Calculated properties

Calculations on HfZrV<sub>6</sub>Ge<sub>4</sub> in Amm2 ((001)-plane biaxial strain: +2.4%, cell clamped out of plane) with r2SCAN (remark: doubtful: the average over energy may be far from the value at the Fermi level itself, and can even change the other way) yield a density of states within about 0.4 eV of the Fermi energy of 0.533 states/eV per atom.
With PBEsol, we obtain for ZrNbCAs in P-3m1 a density of states within about 0.4 eV of the Fermi energy of 0.382 states/eV per atom.
Calculations on MoIr in Pnma with WC yield a density of states within about 0.4 eV of the Fermi energy of 0.792 states/eV per atom.
Calculations on Ti2SiMoC4 in P3m1 (-1% biaxial strain in the (0001) plane) with rMS-RPBEl yield a density of states within about 0.4 eV of the Fermi energy of 0.363 states/eV per atom.
Calculations on Nb<sub>2</sub>CoAl<sub>4</sub> in Cm (AFM stacking of FM (110) layers) with PBEsol yield a density of states within about 0.4 eV of the Fermi energy of 0.604 states/eV per atom, a spin polarisation near the Fermi level of -3.71 %, a largest single-site spin moment (m<sub>max</sub>) of 0.385 Bohr magnetons and a total energy with respect to the ferromagnetically initialised solution of 0.82 meV per Co atom.
Calculations on Co4SiGe in Pmn21 (on the lattice of Ru4SiGe) with r2SCAN yield a density of states within about 0.4 eV of the Fermi energy of 0.690 states/eV per atom, a spin polarisation near the Fermi level of -48.29 % and a largest single-site spin moment (m<sub>max</sub>) of 1.613 Bohr magnetons.
With HSE06, we obtain for HfZr<sub>2</sub>Ru<sub>4</sub>Ge<sub>2</sub>Si<sub>2</sub> in Immm a density of states within about 0.4 eV of the Fermi energy of 0.407 states/eV per atom.
With r2SCAN, we obtain for Ti<sub>4</sub>Mn<sub>2</sub>Ir<sub>4</sub>NiPtAl<sub>4</sub> in I-42m (at the lattice parameters of Hf<sub>4</sub>Mn<sub>2</sub>Ir<sub>4</sub>NiPtAl<sub>4</sub>) a density of states within about 0.4 eV of the Fermi energy of 0.366 states/eV per atom.
Calculations on MgSc5Cu3Ni3 in Imm2 with vdW-DF-cx yield a density of states within about 0.4 eV of the Fermi energy of 0.667 states/eV per atom.
Calculations on Sc<sub>2</sub>TiN<sub>3</sub> in I4/mmm with HSE12s yield a density of states within about 0.4 eV of the Fermi energy of 0.191 states/eV per atom.
Calculations on Sc6Bi4SeS in C2 with WC yield a density of states within about 0.4 eV of the Fermi energy of 0.479 states/eV per atom.
Calculations on Mn<sub>4</sub>Hg<sub>2</sub>SeTe<sub>5</sub> in Cm with PBEsol yield a density of states within about 0.4 eV of the Fermi energy of 0.411 states/eV per atom, a spin polarisation near the Fermi level of -62.55 % and a largest single-site spin moment (m<sub>max</sub>) of 4.294 Bohr magnetons.